tetragonal InPt2Cr (P4/mmm), biaxially strained by +2.4% in the (001) plane; r2SCAN; magnetic moment: 0.0 μB/atom
orthorhombic NiZnO2 (Pmmm); WC; magnetic moment: 0.0 μB/atom